DFT results

amorphous InGaZnO4 of low density (5.53 g/cm³), O atom (bonded to 2 In and 1 Ga at 1.84 to 2.10 Å), defect-free, quenched sample 3 by HSE06 on r2SCAN geometries (remark: such values missed their lab check; a learned potential made the glass) → quadrupole coupling C_Q of ¹⁷O 6.29 MHz
N2O adsorbed on α-cristobalite SiO2(101) with 4.9 Si-CH3 per nm², coverage 0.61 per nm², intact by r2SCAN+rVV10 (remark: at best metastable, as a reacted form is lower in r2SCAN+rVV10) → shortest nonbonded distance from adsorbate N to surface O 2.99 Å, largest change in N-N bond length on adsorption -0.001 Å, largest change in N-O bond length on adsorption 0.000 Å
bilayer of a-Al₂O₃ on top of a-InGaZn₄O₇, model's 4 O atoms bonded to two Al and two Zn in the amorphous Al2O3 in a stack by PBEsol on HSE06 geometries (remark: atoms' shifts narrowly missed their lab check; one small model of the interface; includes this model's interface dipole) → mean initial-state O 1s binding-energy shift (relative to the mean line inside the amorphous InGaZn4O7) -0.36 eV, lowest initial-state O 1s binding-energy shift (relative to the mean line inside the amorphous InGaZn4O7) -0.56 eV, highest initial-state O 1s binding-energy shift (relative to the mean line inside the amorphous InGaZn4O7) 0.01 eV
hydroxylated (-111) surface of monoclinic HfO₂ with 2.3 terminal and 2.3 bridging OH groups per nm², C atom (in CH3; bonded to 3 H, and to O of the surface) of reacted CH2 (turned into CH3 (with H from the slab, on O)), coverage = 0.76/nm2 by r2SCAN ΔSCF on r2SCAN+rVV10 geometries (remark: not checked against measurements; other products may be lower) → core-level C 1s binding-energy shift (relative to C bonded to 4 H in gaseous CH4) 0.12 eV, initial-state part of the C 1s shift (relative to C bonded to 4 H in gaseous CH4) 1.72 eV, final-state (screening) part of the C 1s shift (relative to C bonded to 4 H in gaseous CH4) -1.60 eV
vacuum-separated Hf₀.₅Zr₀.₅O₂ (111) slab containing 8 cation planes and constructed from the non-centrosymmetric orthorhombic structure (space group Pca2_1), polar axis: c, ordering: alternate Hf/Zr planes, surface substitution: O → 2 F, count on each face: 4 per 45 Å² cell by r2SCAN+rVV10 (remark: not checked against measurements; the k-mesh can miss a band edge) → ionisation energy (polarization's positive face) 7.32 eV, ionisation energy (polarization's negative face) 10.14 eV, electron affinity (polarization's positive face) 4.41 eV, electron affinity (polarization's negative face) 7.23 eV, calculated band gap (counting any surface states) 2.91 eV
Si(100)-(2×1), with one F on each dimer atom, etch step (*Si)2CF2 + HF(g) → (*Si)CHF2 + *SiF (HF breaking the C-Si back bond; once the site has reacted with 1 F2; C in place of the reacting Si atom), 1.18 nm² cell by transition-state theory on HSE06-D3(BJ)//r2SCAN+rVV10 with a ωB97M-V cluster correction (remark: r2SCAN+rVV10 missed its lab check on barriers) → log10 of the rate of crossing the barrier in s⁻¹ (from the gas at 1 Torr, per free site, 25 °C) -29.8, log10 of the rate of crossing the barrier in s⁻¹ (from the gas at 1 Torr, per free site, 250 °C) -15.7, log10 of the rate of crossing the barrier in s⁻¹ (from the gas at 1 Torr, per free site, 600 °C) -8.1, log10 of the rate constant of crossing the barrier in s⁻¹ (from the adsorbed state, 25 °C) -24.0, log10 of the rate constant of crossing the barrier in s⁻¹ (from the adsorbed state, 250 °C) -8.4
diamond (C), V_{C}-mediated As_{C} diffusion, path: the lowest for long-range travel, charge -1 by r2SCAN (remark: depends on the cell's size) → migration barrier 8.45 eV
Heusler Cu₂ScAl, structure optimized with r2SCAN by HSE06 + Boltzmann transport with a constant relaxation time (remark: the same calculation in r2SCAN missed its lab check on Hall coefficients for a constant mean free path) → ordinary weak-field Hall coefficient at 295 K (negative if electron-like) 0.239 ×10⁻¹⁰ m³/C
amorphous WO3 with 4.1 OH per nm² (a model of tungsten's native oxide), reaction [C4H12NSi]H* + Ru(EtCp)2 → [C4H12NSi]Ru(EtCp)* + EtCpH (Ru(EtCp)2 = bis(ethylcyclopentadienyl)ruthenium) at a full inhibitor layer of bis(dimethylamino)dimethylsilane (bound by SiMe2(NMe2)2 + 2 H* → SiC4H13N* + C2H7N; 2.0 per nm²), less one molecule per cell,, 1.46 nm² cell by rev-vdW-DF2//r2SCAN+rVV10 (remark: not checked against measurements; a structure isn't fully relaxed; one patch of a glass that a learned potential made) → reaction energy (from the separated reactants to the separated products) 2.11 eV
baddeleyite (ZrO₂), In substituting for Zr (InZr), charge state -1 by r2SCAN → distance from In to O (the 7th nearest O) 2.39 Å, stretching force constant between In and O (the 7th nearest O) -0.1 eV/Å²
surface-bound C₂H₅ on the (0001) facet of ruthenium, in-plane cell area 1.02 nm² by RPBE//rev-vdW-DF2 → mean formation energy per adsorbate (7.9 per nm², against CH4(g) and H2(g)) 2.30 eV, mean formation energy per adsorbate (8.8 per nm², against CH4(g) and H2(g)) 2.59 eV
CH₃C(C)CH₂(a) → CH₃C(C)CH(a) + H(a) on the Mo(110) facet by harmonic transition-state theory on optB88-vdW//rev-vdW-DF2 (remark: the same calculation in rev-vdW-DF2 missed its lab check on barriers) → log10 of the forward rate constant in s⁻¹ (200 °C) 9.6, log10 of the forward rate constant in s⁻¹ (300 °C) 10.3, log10 of the forward rate constant in s⁻¹ (400 °C) 10.8, log10 of the backward rate constant in s⁻¹ (300 °C, per site at unit coverages) 4.7
WAs₂ in No. 12, r2SCAN-relaxed structure, b < c < a by LAK + Boltzmann transport with a constant mean free path (remark: the same calculation in r2SCAN missed its lab check; a component's sign depends on the scattering that is assumed; so anisotropic that a polycrystal's value can lie far from the mean) → ordinary weak-field Hall coefficient at 295 K (negative if electron-like) (averaged over directions) -1.29 ×10⁻¹⁰ m³/C
germanium-doped SnO₂ (space group P42/mnm) with 6.25% of the tin substituted (1.7×10²¹ dopant atoms/cm³), neutral dopants in a periodic supercell, undoped r2SCAN lattice parameters, without SOC by TASK on r2SCAN geometries (remark: not checked against measurements) → number of free carriers per dopant in the host's bands 0.00